DFT results

| Compound | System | Functional | Remark | Result |
|---|---|---|---|---|
| layer-ordered wurtzite AlN with La on 16.7% of cation sites, all in every second (0001) cation layer | stress-free, Al40La8N48 cell, uniform polarization reversal through the layered hexagonal structure | HSE06 on r2SCAN+rVV10 geometries | not checked against measurements | ΔEsw (switching barrier) 298.8 meV per formula unit |
| polar orthorhombic (Pca21) ZrO2 with In on 3.12% of the cation sites and Ta on 3.12% of the cation sites | stress-free, one quasi-random Zr30InTaO64 cell, uniform polarization reversal through the tetragonal structure | r²SCAN | not checked against measurements | ΔEsw (switching barrier) 40.6 meV per formula unit; end-point energy difference of the switching path (final minus initial) at fixed dopant arrangement -0.8 meV per formula unit; c-axis spontaneous polarization, half the polarization change on switching 51.3 μC/cm2 |
| polar Pca2₁ phase of Hf0.5Zr0.5O2 with 6.25 cat.% Sc and compensating vacancies on 1.56% of O sites | (111) film at -2% biaxial strain, one quasi-random Hf15Zr15Sc2O63 cell, lowest unconstrained path found for polarization reversal in 32 formula units | DFT-LDA | not checked against measurements | ΔEsw (switching barrier) 24.9 meV per formula unit |
| La-substituted wurtzite AlN (8.33% cation-site substitution) | (0001) film at -3% biaxial strain, one quasi-random Al44La4N48 cell, lowest unconstrained path found for polarization reversal in 48 formula units | GGA-PBEsol | not checked against measurements | ΔEsw (switching barrier) 61.2 meV per formula unit |
| polar Pca2₁ phase of HfO2 with 3.12 cat.% Ca and compensating vacancies on 1.56% of O sites | (001) film at -3% biaxial strain, one quasi-random Hf31CaO63 cell, lowest unconstrained path found for polarization reversal in 32 formula units | DFT-LDA | not checked against measurements; the path passes a structure below both polar states | ΔEsw (switching barrier) 26.7 meV per formula unit |
| polar orthorhombic (Pca21) Hf0.5Zr0.5O2 with Al on 6.25% of the cation sites, compensating vacancies on 1.56% of the O sites and uncompensated vacancies on 1.56% of the O sites | stress-free, one quasi-random Hf15Zr15Al2O62 cell, uniform polarization reversal with the polar and spacer layers swapping roles | GGA-PBEsol | not checked against measurements | ΔEsw (switching barrier) 50.9 meV per formula unit; end-point energy difference of the switching path (final minus initial) at fixed dopant arrangement 36.1 meV per formula unit; c-axis spontaneous polarization, half the polarization change on switching 49.9 μC/cm2 |
| Ca and Ti co-doped wurtzite AlN (12.5% and 12.5% of cation sites, respectively) | stress-free, one quasi-random Al36Ca6Ti6N48 cell, uniform polarization reversal through the layered hexagonal structure | DFT-LDA | not checked against measurements | ΔEsw (switching barrier) 122.1 meV per formula unit; end-point energy difference of the switching path (final minus initial) at fixed dopant arrangement -5.2 meV per formula unit; c-axis spontaneous polarization, half the polarization change on switching 122.7 μC/cm2 |
| Ti-substituted Pca2₁ Hf0.5Zr0.5O2, 6.25% of cation sites | (111) film at -2% biaxial strain, one quasi-random Hf15Zr15Ti2O64 cell, uniform polarization reversal through the tetragonal structure | GGA-PBEsol | not checked against measurements | ΔEsw (switching barrier) 44.7 meV per formula unit; end-point energy difference of the switching path (final minus initial) at fixed dopant arrangement -0.5 meV per formula unit; c-axis spontaneous polarization, half the polarization change on switching 58.8 μC/cm2 |
| La-doped ferroelectric HfO2 (Pca21, 6.25% cation substitution, 1.56% of O sites vacant for charge compensation) with dopants filling adjacent (001) cation planes one after another | stress-free, Hf30La2O63 cell, lowest unconstrained path found for polarization reversal in 32 formula units | GGA-PBEsol | not checked against measurements | ΔEsw (switching barrier) 43.7 meV per formula unit |
| polar orthorhombic (Pca21) ZrO2 with Ge on 6.25% of the cation sites | (111) film at -1% biaxial strain, one quasi-random Zr30Ge2O64 cell, uniform polarization reversal through the tetragonal structure | DFT-LDA | not checked against measurements | ΔEsw (switching barrier) 13.7 meV per formula unit; end-point energy difference of the switching path (final minus initial) at fixed dopant arrangement 3.1 meV per formula unit; c-axis spontaneous polarization, half the polarization change on switching 49.9 μC/cm2 |
| wurtzite AlN with Gd on 8.33% of the cation sites | (0001) film at -1% biaxial strain, one quasi-random Al44Gd4N48 cell, uniform polarization reversal through the layered hexagonal structure | HSE06 on r2SCAN+rVV10 geometries | not checked against measurements | ΔEsw (switching barrier) 494.9 meV per formula unit |
| Y-substituted wurtzite GaN (16.7% cation-site substitution) | (0001) film at +3% biaxial strain, one quasi-random Ga40Y8N48 cell, lowest unconstrained path found for polarization reversal in 48 formula units | DFT-LDA | not checked against measurements | ΔEsw (switching barrier) 76.7 meV per formula unit |
| Al-doped polar orthorhombic HfO2 (Pca2₁) with Al on 6.25% of cation sites, compensating vacancies on 1.56% of O sites, and the dopants filling adjacent cation planes normal to b in turn | stress-free, Hf30Al2O63 cell, uniform polarization reversal with the polar and spacer layers swapping roles | r2SCAN+rVV10 | not checked against measurements; another path to the same state is lower | ΔEsw (switching barrier) 63.1 meV per formula unit |
| La-substituted wurtzite Al0.67Sc0.33N (8.33% cation-site substitution) | (0001) film at +2% biaxial strain, one quasi-random Al28Sc16La4N48 cell, lowest unconstrained path found for polarization reversal in 48 formula units | r²SCAN | not checked against measurements | ΔEsw (switching barrier) 45.8 meV per formula unit |
| polar Pca2₁ phase of HfO2 with 3.12 cat.% Mg and compensating vacancies on 1.56% of O sites | (001) film at +1% biaxial strain, one quasi-random Hf31MgO63 cell, uniform polarization reversal through the tetragonal structure | DFT-LDA | not checked against measurements; the tetragonal structure is distorted | ΔEsw (switching barrier) 64.6 meV per formula unit; end-point energy difference of the switching path (final minus initial) at fixed dopant arrangement 8.2 meV per formula unit; c-axis spontaneous polarization, half the polarization change on switching 50.1 μC/cm2 |
| wurtzite GaN with Sc on 45.8% of the cation sites | stress-free, one quasi-random Ga26Sc22N48 cell, lowest unconstrained path found for polarization reversal in 48 formula units | DFT-LDA | not checked against measurements | ΔEsw (switching barrier) 64.7 meV per formula unit |